First-principles data

Compound & Space group & Case & Method & Remark & Result \\
\hline
bare Ru(0001) surface & - & reaction TiCl4 → TiCl3* + Cl* at a full inhibitor layer of butanethiol (bound by BuSH → C4H9S* + ½ H2; 5.7 per nm²), less one molecule per cell,, 1.57 nm² cell & r²SCAN+rVV10 & not checked against measurements; the inhibitors move aside, over an unknown barrier & reaction energy (from the separated reactants to the adsorbed products) -0.97 eV \\
hydroxylated monoclinic ZrO2(-111) with 4.5 bridging OH nm⁻² & - & reaction C4H12NOSi* + H2O → C4H13NOSi + OH* at a full inhibitor layer of bis(dimethylamino)dimethylsilane (bound by SiMe2(NMe2)2 + H* → SiC4H12N* + C2H7N; 2.3 per nm²), 1.33 nm² cell, gas at 10 Pa & transition-state theory on rev-vdW-DF2//r²SCAN+rVV10 & r2SCAN+rVV10 missed its lab check on layers' densities and losses; a higher saddle may lie on the way & log10 of the net rate per site in s⁻¹, ignoring competing reactions (150 °C) -5.5; log10 of the net rate per site in s⁻¹, ignoring competing reactions (250 °C) -4.4; log10 of the net rate per site in s⁻¹, ignoring competing reactions (350 °C) -3.6; log10 of the net rate per site in s⁻¹, ignoring competing reactions (450 °C) -3.0 \\
TiN(111) with a complete O monolayer at the would-be N positions and 1/3 ML of H bound to O & - & Cl atom (bonded to Hf; accepting an H bond from O; one of 4 alike) of intact adsorbed HfCl4, coverage 1.08 per nm² & RPBE ΔSCF on r²SCAN+rVV10 geometries & not checked against measurements; an idealized termination & core-level Cl 2p3/2 binding-energy shift (relative to Cl bonded to Hf in gaseous HfCl4, after adding the adsorbate-free surface's work function) -3.99 eV \\
aqueous-phase [TiO(H2O)5]2+ & - & octahedral, singlet & ωB97M-V/SMD//B3LYP-D4 with no outer waters & - & HOMO energy -12.238 eV; LUMO energy (may be a diffuse state) -0.121 eV; continuum solvation energy -983.9 kJ/mol; dipole moment (about the center of mass) 10.23 D \\
sulfur substituted for aluminum at the coincidence-site-lattice (CSL) interface of RuAl(110) and Ti(0001) & - & one solute atom per 1.26 nm², matched at 10:18 surface cells, rotated by 5.3°, Ti strained by -2.2% and -4.2% & PBEsol & the same calculation in r2SCAN missed its lab check; an idealized interface, with no sites tried inside the Ti; the conductor would break within itself first & Rice-Wang change in the work of separation per solute atom (negative if embrittling) (solute on the RuAl fracture surface) -0.89 eV \\
neutral Mn atom interacting with a neutral Xe atom in vacuum & - & lowest electronic state found, the interaction energy over the bare nuclei's repulsion & scalar-relativistic r²SCAN & not checked against measurements & screening function (1.3 Å apart) 0.00341; screening function (1.4 Å apart) 0.00250; screening function (1.5 Å apart) 0.00185; screening function (1.6 Å apart) 0.00138; screening function (1.8 Å apart) 0.000779; screening function (2 Å apart) 0.000433 \\
amorphous mixed oxide of indium, gallium and zinc in the atomic proportions 2:3:1 & - & O atom (bonded to 1 Ga and 3 Zn; 3.22 Å from the defect) at an O vacancy holding one H (charge +1; as H on metal; the missing O was bonded to 1 In, 2 Ga and 1 Zn; nearest metals Ga at 2.0 Å, Ga at 2.2 Å, Zn at 2.2 Å, In at 2.6 Å and Ga at 2.9 Å) & LAK on r²SCAN geometries & such values missed their lab check; a learned potential made the glass; includes a lasting rearrangement of the glass & quadrupole coupling C_Q of ¹⁷O -1.60 MHz \\
bare W(110) surface & - & reaction [CH2O]* + Mo(PhEt)2 → [CH2O]Mo(PhEt)* + PhEt (Mo(PhEt)2 = bis(ethylbenzene)molybdenum) at a full inhibitor layer of trimethoxy(propyl)silane (bound by Si(nPr)(OMe)3 → SiC5H13O2* + CH2O* + ½ H2; 2.0 per nm²), 1.48 nm² cell, gas at 10 Pa & transition-state theory on rev-vdW-DF2//r²SCAN+rVV10 & not checked against measurements; from a constrained structure, not a true saddle; the true top may be higher; with estimated vibrations & log10 of the net rate per site in s⁻¹, ignoring competing reactions (150 °C) -18.9; log10 of the net rate per site in s⁻¹, ignoring competing reactions (250 °C) -15.9; log10 of the net rate per site in s⁻¹, ignoring competing reactions (350 °C) -13.7 \\
gas-phase reaction Ag(dmp) → Ag + dmp & - & dmp: 3-dimethylaminopropyl & a collision-limit estimate on ωB97M-V//PBE0-D3(BJ) & not checked against measurements & log10 of an upper bound on the high-pressure rate constant in s⁻¹ (200 °C) -2.6; log10 of an upper bound on the high-pressure rate constant in s⁻¹ (300 °C) 0.9; log10 of an upper bound on the high-pressure rate constant in s⁻¹ (400 °C) 3.3 \\
low-density a-InGaZnO4 model with ρ = 5.24 g·cm⁻³ & - & O atom (neighbours Ga at 1.84 Å (which has 4 O), Zn at 1.91 Å (4 O), Zn at 2.01 Å (3 O); 3.02 Å from the defect) at interstitial H (charge -1; as H on metal; nearest metals Zn at 1.7 Å, Zn at 1.8 Å, Ga at 3.3 Å, In at 3.5 Å and In at 3.6 Å) & r2SCAN & such values missed their lab check; a learned potential made the glass; usually not the lowest form at this charge; includes a lasting rearrangement of the glass & quadrupole coupling C_Q of ¹⁷O 4.12 MHz; field-gradient asymmetry η 0.39 \\
product complex of the gas-phase reaction Hf(MeCp)2(CH3)2 + HOSiH2OSiH2OH → Hf(OSiH2OSiH2OH)(MeCp)(CH3)2 + MeCpH & - & singlet; second reactant: a molecular model of a pair of neighbouring silanols; surface modeled: silica; MeCpH: 1-methylcyclopentadiene & PW6B95-D3(BJ)//ωB97X-D3(BJ) & not checked against measurements & enthalpy at 298 K relative to the separated reactants -53.3 kJ/mol \\
β-gallium oxide & C2/m, monoclinic & V(O)-Mg(Ga) complex, charge 0, spin 1/2, on the O site with 3 Ga at a mean 1.91 Å and the Ga site with 6 O at a mean 2.00 Å, about C1 symmetry, nucleus: Mg with 5 O at 1.96 to 2.11 Å, part of the defect, 3.45 Å from the atom with the most spin & PBEsol on HSE06 geometries & this charge is never the stable one; the isotropic part lacks core polarization & isotropic ²⁵Mg hyperfine coupling a -3.93 MHz; axial ²⁵Mg hyperfine coupling b (A∥ = a + 2b) -0.42 MHz \\
bare Cu(111) & - & tricarbonyl(2,3-dimethylbutadiene)ruthenium adsorbed on a full inhibitor layer of butanethiol (bound by BuSH → C4H9S* + ½ H2; 6.1 per nm²), less one molecule per cell,, 1.48 nm² cell & r²SCAN+rVV10 & not checked against measurements & molecular adsorption energy (negative if bound) -0.61 eV \\
bare β-Si3N4(0001) & - & band of the rock of CH3 bonded to N (mixed with the rock of CH3 bonded to C; the 3rd highest in wavenumber of 3 such; 3 modes per cell) at the reacting site after the step Hf(NEtMe)4 → Hf(NEtMe)3* + NEtMe*, 1.5 nm² cell & r²SCAN+rVV10 & such values missed their lab check in r2SCAN+rVV10; the product may have lower forms & harmonic wavenumber (intensity-weighted mean) 1075 cm-1; harmonic wavenumber with D in place of H 867 cm-1 \\
the reaction Ir(cyclo[CCH2CH2CHCHCH2CH2CH])(MeCp)* → Ir(MeCp)* + cyclo[CCH2CH2CHCHCH2CH2CH]* on Ir(111) & - & - & harmonic transition-state theory on optB88-vdW//rev-vdW-DF2 & the same calculation in rev-vdW-DF2 missed its lab check on barriers; only an estimate, as no saddle converged & log10 of the forward rate constant in s⁻¹ (200 °C) -3.8; log10 of the forward rate constant in s⁻¹ (300 °C) -0.7; log10 of the forward rate constant in s⁻¹ (400 °C) 1.6; log10 of the backward rate constant in s⁻¹ (300 °C, per site at unit coverages) -1.9 \\
cubic cobalt monosilicide (CoSi) & P213, cubic & Mg(Si) & RPBE + defect scattering theory & not checked against measurements; only the initial slope, as a whole at.% may add far less; may not be converged with the cell's size & residual resistivity in the dilute limit 239 μΩ cm per at.% \\